Simulation summary

Formula; System; Method; Remark; Mo 3d5/2 core-electron binding energy shift (ΔCEBE) from Mo attached to 2 O and 2 Cl in an isolated MoO2Cl2 molecule [eV]
hydroxylated m-HfO2(-111) termination (per nm²: 2.3 terminal OH, 2.3 μ-OH, 2.3 H2O); Mo atom (bonded to 2 O and 2 Cl, and to 2 O of the surface) of intact adsorbed MoO2Cl2, at a coverage of 0.76/nm²; PBEsol ΔSCF on r2SCAN+rVV10 geometries; "not checked against measurements; a bond of the surface opens; less sure, as electrons probably drifted into a level that the hole pulls down; less sure for a transition metal in a compound"; -2.19